At the RPBE + dilute-defect thermodynamics level, Al2La (Fd-3m) (0.2 at.% excess Al) (remark: the same calculation in r2SCAN missed its lab check on diffusion in compounds; a lower path may exist) shows a total effective activation energy Q for diffusion by La_i at 300 °C, sum of interstitial formation and migration terms of 6.62 eV.